Calculated properties

PBEsol gives La2BiAlO6 [I4/m, #87] an enthalpy of formation of -2.73 eV per atom.